Simulation summary

underdense amorphous InGaZnO4 of density 5.24 g/cm³, O atom (bonded to 1 In and 2 Zn at 1.83 to 2.11 Å), undefected host, quenched structure no. 6 by r²SCAN with semicore states (remark: such values missed their lab check; a learned potential made the glass) → NQCC C_Q for ¹⁷O 5.10 MHz